With DFT (r2SCAN), we obtain for BaBiPS4 (space group C2/m) a ⟨d⟩ from the P site to its 3 NNs of 2.014 angstrom.

With rev-vdW-DF2, we obtain for P2Se5 (space group C2/m) a ⟨d⟩ from the P site to its 3 NNs of 2.367 angstrom.